Computed values

- rhombohedral Si₂CGe (space group R3m, No. 160): GFN1-xTB (tight binding) density of states within about 0.4 eV of the Fermi energy 0.135 states/eV per atom
- beta-gallium(III) oxide, (1 0 0) surface plane, 6.0 Å film: RPBE ionization potential (IP) 7.04 eV